Compound	Symmetry	System	Method	Remark	Result
Ba<sub>4</sub>Cu<sub>3</sub>	C2/m	-	PET-OMat-S (machine-learned potential)	-	G<sub>VRH</sub> 8.09 GPa; VRH Young's modulus 20.76 GPa; Poisson's ratio (Voigt–Reuss–Hill average) 0.283; polycrystalline P-wave velocity 2.414 km s⁻¹; transverse sound velocity v<sub>t</sub> of the polycrystalline aggregate 1.328 km s⁻¹; Debye temperature (elastic) 130.8 K
La<sub>2</sub>Rh<sub>4</sub>InSn<sub>3</sub>	P-4m2	neutral interstitial Rh (Rh<sub>i</sub>), 30-atom supercell, referenced to the pure elements	HSE06 hybrid DFT	doubtful: it includes the strain energy of another functional's geometry	formation enthalpy 0.2 eV
MgZnMo<sub>2</sub>N<sub>4</sub>	P-3m1	neutral Mo-site vacancy (VMo), 32-site supercell	r2SCAN meta-GGA	doubtful: the moment doesn't fit the electron count, so bands are partly filled on this k-mesh	net spin magnetisation per cell 0.618 μB; highest spin magnetic moment among all atomic sites 0.115 μB
TaNi2S3	P21/m	sheet, 2 layers	r²SCAN+D3(BJ)	-	mean nearest-neighbour (NN) spacing 2.253 Å; vertical height h between the lowest and highest atoms 8.935 Å; mean spacing of neighbouring layers 5.783 Å